According to r²SCAN+rVV10 shifted to the HSE06 gap, Na2LiInSb2 (Ibam) has a refractive index along the a axis at 589 nm of 4.17, an index of refraction along b at a wavelength of 589 nm of 3.99 and an index of refraction along c at a wavelength of 589 nm of 4.98. At the r²SCAN+rVV10 shifted to the HSE06 gap level, Bi1 Cl8 Na2 Sn1 (P2/m, no. 10) shows a n(589 nm) at 41° from the a axis of 1.78, a n (λ = 589 nm, E at 38° to c) of 1.96 and an index of refraction along b at a wavelength of 589 nm of 2.00. At the r²SCAN+rVV10 shifted to the HSE06 gap level, Cl6 Ga1 Na1 Pa1 (P-31c, no. 163) shows an ordinary-ray index of refraction at a wavelength of 589 nm of 1.78 and an index of refraction along c at a wavelength of 589 nm of 1.77. According to r²SCAN shifted to the HSE06 gap, Ba1 O8 Pd4 (R-3m, no. 166) has an ordinary-ray index of refraction at a wavelength of 589 nm of 3.02 and an index of refraction along c at a wavelength of 589 nm of 2.36. According to r²SCAN+rVV10 shifted to the HSE06 gap, Rb2PdSe16 (P-4b2) has an ordinary-ray index of refraction at a wavelength of 589 nm of 3.80 and an index of refraction along c at a wavelength of 589 nm of 3.74. According to r²SCAN shifted to the HSE06 gap, Cu2 Gd1 In1 O4 (P-3m1, no. 164) has an ordinary-ray index of refraction at a wavelength of 589 nm of 2.30 and an index of refraction along c at a wavelength of 589 nm of 2.09. According to r²SCAN+rVV10 shifted to the HSE06 gap, C5H5NIBr (P-1, no. 2) has a n(589 nm) at 43° from the a axis of 1.70, a refractive index at 589 nm for light polarized at 19° to b of 2.02 and a n (λ = 589 nm, E at 29° to c) of 2.21. At the r²SCAN shifted to the HSE06 gap level, Ba3 Ga10 Ge1 O20 (C2/m, no. 12) shows a n(589 nm) at 15° from the a axis of 1.81, an index of refraction along b at a wavelength of 589 nm of 1.82 and a n (λ = 589 nm, E at 33° to c) of 1.83. According to r²SCAN+U+rVV10 shifted to the HSE06 gap, Br4 Fe1 Na1 Rb1 (P21, no. 4) has a n (λ = 589 nm, E at 13° to c) of 1.77, an index of refraction along b at a wavelength of 589 nm of 1.77 and a n(589 nm) at 31° from the a axis of 1.78. At the r²SCAN+rVV10 shifted to the HSE06 gap level, C12H10CoKN10 (C2/c) shows a refractive index at 589 nm for light polarized almost perpendicular to the bc plane of 1.57, a n (λ = 589 nm, E at 3° to c) of 1.74 and an index of refraction along b at a wavelength of 589 nm of 1.75. According to r²SCAN shifted to the HSE06 gap, Cr2 Mg1 O7 (P21, no. 4) has a refractive index at 589 nm for light polarized almost perpendicular to the bc plane of 2.12, a n (λ = 589 nm, E at 7° to c) of 2.13 and an index of refraction along b at a wavelength of 589 nm of 2.17. According to r²SCAN shifted to the HSE06 gap, BaHg2F6 (P-31m) has an ordinary-ray index of refraction at a wavelength of 589 nm of 1.60 and an index of refraction along c at a wavelength of 589 nm of 1.56. According to r²SCAN shifted to the HSE06 gap, Cs1 F6 Ga3 O6 Se2 (P63mc, no. 186) has an ordinary-ray index of refraction at a wavelength of 589 nm of 1.68 and an index of refraction along c at a wavelength of 589 nm of 1.60. At the r²SCAN shifted to the HSE06 gap level, GdAg2O4 (C2/c) shows a n(589 nm) at 64° from the a axis of 2.06, a n (λ = 589 nm, E at 20° to c) of 2.52 and an index of refraction along b at a wavelength of 589 nm of 2.96. According to r²SCAN+rVV10 shifted to the HSE06 gap, Br6 Ga1 K2 Y1 (R3, no. 146) has an ordinary-ray index of refraction at a wavelength of 589 nm of 1.91 and an index of refraction along c at a wavelength of 589 nm of 1.89. According to r²SCAN shifted to the HSE06 gap, K3 La2 O6 Pr1 (C2/m, no. 12) has a refractive index along c* at a wavelength of 589 nm of 1.80, an index of refraction along b at a wavelength of 589 nm of 1.90 and a refractive index along the a axis at 589 nm of 1.90. According to r²SCAN+rVV10 shifted to the HSE06 gap, Ca1 Sn2 Te3 (Immm, no. 71) has a refractive index along the a axis at 589 nm of 5.20, an index of refraction along b at a wavelength of 589 nm of 3.04 and an index of refraction along c at a wavelength of 589 nm of 5.41. Measurements on Bi4 O12 Ti3 (phase not stated) find a refractive index of 2.6725 (at 589 nm). At the r²SCAN shifted to the HSE06 gap with spin–orbit coupling level, Bi4 O12 Ti3 (C2/m, no. 12) shows a n (λ = 589 nm, E at 46° to c) of 2.44, an index of refraction along b at a wavelength of 589 nm of 2.57 and a n(589 nm) at 39° from the a axis of 2.58. According to r²SCAN+rVV10 shifted to the HSE06 gap, C9H9NO3S (P-1, no. 2) has a refractive index at 589 nm for light polarized almost perpendicular to the bc plane of 1.58, a refractive index at 589 nm for light polarized at 52° to b of 1.94 and a n (λ = 589 nm, E at 30° to c) of 1.99. At the r²SCAN+rVV10 shifted to the HSE06 gap level, CuAl2(SeO3)4 (P21/c) shows an index of refraction along b at a wavelength of 589 nm of 1.80, an index of refraction along c at a wavelength of 589 nm of 1.82 and a n(589 nm) for E ⊥ bc of 1.83. According to r²SCAN shifted to the HSE06 gap with spin–orbit coupling, Li1 Np1 O5 Sr1 (C2/c, no. 15) has a n(589 nm) at 42° from the a axis of 2.04, an index of refraction along b at a wavelength of 589 nm of 2.04 and a n (λ = 589 nm, E at 16° to c) of 2.07. At the r²SCAN+U shifted to the HSE06 gap level, MnSeO3 (P21/c) shows an index of refraction along b at a wavelength of 589 nm of 1.83, a n(589 nm) at 42° from the a axis of 1.87 and a n (λ = 589 nm, E at 33° to c) of 1.90. At the r²SCAN+rVV10 shifted to the HSE06 gap level, Ba6Bi2SbN (P21/c) shows a n (λ = 589 nm, E at 20° to c) of 3.53, an index of refraction along b at a wavelength of 589 nm of 3.89 and a n(589 nm) at 55° from the a axis of 3.77. According to r²SCAN+rVV10 shifted to the HSE06 gap, Am1 Br6 Li3 (C2, no. 5) has a n (λ = 589 nm, E at 11° to c) of 1.86, an index of refraction along b at a wavelength of 589 nm of 1.88 and a n(589 nm) at 32° from the a axis of 1.88. According to r²SCAN+rVV10 shifted to the HSE06 gap, Ag1 Br1 F5 (P-1, no. 2) has a n(589 nm) at 34° from the a axis of 1.76, a refractive index at 589 nm for light polarized at 16° to b of 2.01 and a n (λ = 589 nm, E at 37° to c) of 3.41. According to r²SCAN+U shifted to the HSE06 gap, As4 Fe3 Mg3 O16 (P21/c, no. 14) has a refractive index along the a axis at 589 nm of 1.78, an index of refraction along b at a wavelength of 589 nm of 1.80 and a refractive index along c* at a wavelength of 589 nm of 1.82. According to r²SCAN+U shifted to the HSE06 gap, AgCuFeO4 (C2/m) has a n(589 nm) at 6° from the a axis of 2.03, an index of refraction along b at a wavelength of 589 nm of 3.24 and a 589 nm index of refraction with vibration direction nearly normal to (001) of 3.16. At the r²SCAN+rVV10 shifted to the HSE06 gap level, La1 Li1 Te2 (Pmmn, no. 59) shows a refractive index along the a axis at 589 nm of 3.00, an index of refraction along b at a wavelength of 589 nm of 3.04 and an index of refraction along c at a wavelength of 589 nm of 3.15. According to r²SCAN shifted to the HSE06 gap, Ga2 Hf1 Mg1 O6 (R3, no. 146) has an ordinary-ray index of refraction at a wavelength of 589 nm of 1.97 and an index of refraction along c at a wavelength of 589 nm of 1.93. At the r²SCAN+rVV10 shifted to the HSE06 gap level, Cl4 Tc1 Tl1 (P-1, no. 2) shows a refractive index at 589 nm for light polarized almost perpendicular to the bc plane of 2.25, a n (λ = 589 nm, E at 18° to c) of 2.49 and a refractive index at 589 nm for light polarized at 44° to b of 2.53. At the r²SCAN shifted to the HSE06 gap level, Ag3 F14 Hf2 (P-1, no. 2) shows a n (λ = 589 nm, E at 32° to c) of 1.58, a n(589 nm) at 53° from the a axis of 1.81 and a refractive index at 589 nm for light polarized at 44° to b of 2.18. According to r²SCAN+U shifted to the HSE06 gap, La2MgMoO6 (P-1) has a n(589 nm) at 30° from the a axis of 2.22, a n (λ = 589 nm, E at 22° to c) of 2.29 and a refractive index at 589 nm for light polarized at 26° to b of 2.33.